Task: estimate the DFT-LDA result for K<sub>3</sub>Bi<sub>3</sub>TeS<sub>2</sub>Se<sub>3</sub> in Cm (remark: doubtful: it includes the strain energy of another functional's geometry).
Answer: mixing energy relative to KBiSSe and KBiTeSe in the R3m structure 15.57 meV per atom